First-principles data

gas-phase dissociative ionization e⁻ + Y(NH2)(NMe2)2 → Y(NH2)(NMe2) + NMe2⁺ (rearranged) + 2 e⁻; r2SCAN-D4//ωB97X-D3(BJ) (remark: not checked against measurements); minimum energy thermochemically required for the reaction at 0 K: 9.32 eV
a shorted capacitor of wurtzite Al0.67Sc0.33N (0001) between W(110) electrodes, 8 cation planes thick, ordered alloy with zigzag chains of the rarer cation, bcc W strained to fit the film, abrupt single-domain model, with 1 N added for each outermost cation at its top interface, polarized toward the top interface; LDA on r2SCAN+rVV10 geometries (remark: not checked against measurements); ΔΦBn (top interface, vs. stoichiometric interface): 0.42 eV
elementary step SiCl3CH3* + * → SiCl2CH3* + Cl* on Co(0001); rev-vdW-DF2 (remark: further bonds break past the saddle); dTS(Si-Cl), breaking bond: 2.19 Å; imaginary frequency of the transition state (magnitude, rigid slab): 105 cm^-1; net Bader charge of the adsorbate at the transition state: -0.21 e; zero-point vibrational energy correction to the forward reaction barrier: -0.03 eV
hybrid organosilica glass (SiCOH) with CH2 substituted for one in four bridging oxygens (simulation cell Si32C16O48H32), reaction Si-C + H2S → Si-SH + H-C of one molecule with one Si-C bond, on average for 3 bonds taken as representative; r2SCAN+rVV10 (remark: this method missed its lab check on reaction energies; the glass is a bond-switching model); net reaction energy E_rxn (reference: molecule in vacuum and empty glass matrix, negative values favorable): 0.53 eV
Hf_Mg-doped MgZnO2 (Pmc21) at 6.25% site fraction, 1.3×10²¹ Hf/cm³, neutral dopants arranged periodically in an ordered alloy, fixed undoped r2SCAN cell, without spin-orbit interaction; r²SCAN (remark: not checked against measurements); EF − EC: 1.524 eV
interstitial Nb in a-SiN:H with 20 at.% H, charge state q = 0, lowest-energy site per supercell, averaged over supercells; r²SCAN (remark: not checked against measurements; the glass is a bond-switching model); E_sol (ref. bulk Nb): 1.08 eV; incorporation energy relative to an isolated Nb atom: -5.34 eV
α-quartz SiO2(0001) with a bare, siloxane-reconstructed surface, etch step (*O)SiF3 + H2O(g) → *OH + SiF3(OH)(g) (H2O breaking the last Si-O back bond; once the site has reacted with 3 HF), lateral cell size: 1.44 nm²; HSE06-D3(BJ)//r2SCAN+rVV10 with a ωB97M-V cluster correction (remark: r2SCAN+rVV10 missed its lab check on barriers); reaction barrier measured from the adsorbed initial state: 1.39 eV; transition state energy ETS referenced to the free reactants: 0.82 eV; energy barrier for the back reaction from the adsorbed product complex: 1.27 eV
initially bare Mo(100), then modified (added F: 5.1 per nm²), recoil ejection of MoF from the surface, kick along the outward normal to the group MoF as a whole with ligands that it shared with its neighbours, which has 9 Mo-Mo and 1 F-Mo bonds to the surface and whose Mo lies 1.48 Å below the highest atom, 0.79 nm² cell at 0 K; r²SCAN; mean length of its Mo–Mo bonds with the surface prior to the kick: 2.91 Å; length of the F-Mo bond anchoring it to the surface prior to recoil: 2.14 Å; intra-group Mo-F bond length in the unkicked structure: 2.14 Å; Σq_Bader of the group before the kick: -0.45 e; Bader charge on the kicked Mo atom before the kick: 0.24 e; mean Bader charge on the bonded Mo neighbors before the kick: 0.14 e
P at the Σ13 (431)[-111] symmetric tilt grain boundary in fcc Cu, one impurity atom per 0.98 nm²; r²SCAN (remark: only its sign was checked against measurements); solute-induced change in the work of separation per solute atom in the Rice-Wang model, lowest-energy site on either fracture surface (negative = embrittling): -0.71 eV; change in work of separation per unit area (solute at its most stable site on either fracture surface): -0.12 J/m2
reaction Ru(chd)(CO)3* → Ru(cyclo[CH2CHCHCHCHCH])(CO)3* + H* on Ru(10-15) precovered with 5.9 CO per nm², 1.69 nm² cell, chd: 1,3-cyclohexadiene; harmonic transition-state theory on RPBE//rev-vdW-DF2 (remark: the barrier may be far too high, as the path may not begin at the reactant's lowest pose; any barrier to entering the layer is left out); log10(sr) at 300 °C, with sr the reactive sticking coefficient without blocking by the layer: -21.3
a-Si:H with C_H = 10 at.% (simulation cell: H12Si108), reaction Si-Si + CH3OH → Si-OCH3 + H-Si of one molecule with one Si-Si bond, at one typical 2.29 Å bond, attacked Si bonded to 2 H and 2 Si, leaving Si bonded to 4 Si at 101°, 103° and 132° to the bond; PBE0-D3(BJ) on r2SCAN+rVV10 geometries (remark: a learned potential made the glass); calculated electronic gap of the cell at k = 0 before the gas molecule enters: 2.44 eV; calculated band gap Eg of the simulation cell (Γ point, pre-reactive complex): 2.39 eV
baddeleyite-type HfO2, Ca–vacancy complex (CaHf–VO), on O bonded to 3 Hf at 2.08 Å on average, magnetization 0 μB per cell at charge +2 and 1 μB per cell at charge +1, not the lowest-energy form at charge +1; DD-r2SCAN (remark: one charge is never the lowest (negative U)); ΔQ in the one-dimensional configuration coordinate diagram (+2/+1): 3.48 amu^½ Å; ΔR_max between charge states +2 and +1: 0.17 Å